First-principles data

At the evGW0@r²SCAN level, NaGaS2 (space group P-3m1) shows a calculated E_gap of 3.1 eV. According to HSE06, Hf3TiCN3 (space group P4mm) has a calculated E_gap of 0.0 eV. According to MN12-SX, VSbO5 (space group P4/nmm) has a calculated E_gap of 3.7 eV. According to HSE06, SrCaBiSbO6 (space group R3) has a calculated E_gap of 3.5 eV. According to HISS, CsTlCaBrI3 (space group Imm2) has a calculated E_gap of 4.5 eV. Measurements on unstrained Pd (Fm-3m) find a band gap of 0 eV (a metal, no gap). According to HSE06, Pd (+1.6% isotropic strain within the (110) plane) has a calculated E_gap of 0.0 eV. In the lab, Bi2S3 (Pnma) shows a band gap of 1.3 eV (298 K). At the evGW0@r²SCAN level, bismuthinite (Bi2S3) (space group Pnma) shows a calculated E_gap of 1.9 eV. According to BLYP, Mg4ZnSe5 (space group R3m) (at 3 GPa) has a calculated E_gap of 2.0 eV. According to TPSSh, AuGaS2 (space group Cc) has a calculated E_gap of 2.0 eV. At the HSEsol level, ordered Ge0.7Si0.3 (space group R3m) (+2.4% isotropic strain within the (11-20) plane) shows a calculated E_gap of 0.7 eV. At the HSE06 level, Ti4Pt4PbSi3 (space group I-42m) shows a calculated E_gap of 1.5 eV. According to rMGGAC, W4Rh (space group R-3m) has a calculated E_gap of 0.0 eV. According to HSE06+D3(BJ), Bi2OSe2 (space group C2/m) (in the unit cell of Bi2OS2) has a calculated E_gap of 1.2 eV. According to HSE06, La2TiNbGe2 (space group P-4m2) ((001) plane strained biaxially by +2%, remaining dimensions unchanged) has a calculated E_gap of 0.0 eV. At the HSE06 level, CaMgTl2BrCl5 (space group P1) (remark: doubtful: the cells may differ in a second way, such as a distortion that only some of them made, so their differences needn't come from the stated change) shows a calculated E_gap of 4.7 eV. According to SCAN, ordered Mg0.8Zn0.2O (space group R-3m) (external pressure of 3 GPa) has a calculated E_gap of 4.3 eV.